With PET-OMat-S (machine-learned potential), we obtain for NiFe2OsB4 in Pm, #6 an E_f of -0.23 eV atom⁻¹.

Calculations on a neutral C vacancy (V(C)) (site 3 of 3) in Si6C5Ge in Pmm2, #25 (48-atom cell) with r²SCAN yield a density of states within about 0.4 eV of the Fermi energy of 0.061 states/eV per atom.

Calculations on the (11-20) surface of In3P2As in P3m1, #156 (8.5 Å film) with PBE+D3(BJ) yield a calculated energy gap of 1.30 eV.

Calculations on Ni4ScN5 in P4/mmm, #123 with MACE-MPA-0 (machine-learned potential) yield an E_f of 0.32 eV atom⁻¹.